DFT results

We ran r2SCAN+rVV10 on a free-standing ZrO2 slab (parent phase: polar orthorhombic Pca21, orientation: (101), cation layers: 8) (top and bottom surfaces each with 1 NH replacing oxygen per 37 Å² cell, polar direction c) (remark: not checked against measurements; includes the effect of the field from its faces' net charge; it may have no barrier to the lower form; only metastable) and found that its half the slab's total excess 2D stress along the 5.06 Å lattice vector (tensile positive) is -3.31 N/m, its half the slab's total excess 2D stress perpendicular to the 5.06 Å lattice vector (tensile positive) is 1.64 N/m and its magnitude of the excess stress σxy per face (x along the 5.06 Å cell edge) is 0.10 N/m.